DFT results

Calculations on AsB$_3$N$_2$ (space group C222) with revTPSS yield a volume of 8 Å³/atom.

With HSE, we obtain for Ca$_2$IrN$_2$Rh (space group Pmmm) a calculated band gap of 0.0 eV.

Calculations on SrAg2Se2 (space group P-3m1) with vdW-DF3-opt1 yield a lowest optical phonon at the zone centre (negative if imaginary) of 54.60 cm⁻¹.

Calculations on BaCu$_2$Mg (space group R$\bar{3}$m) (at the lattice parameters of BaMgAu$_2$) with GGA-PBEsol yield a resistivity from phonons at 300 K (in the basal plane) of 21.81 μΩ cm, a resistivity from phonons at 300 K (along c) of 49.85 μΩ cm, an electron-phonon coupling constant λ of 0.483 and an electrons' mean free path at 300 K of 6.187 nm.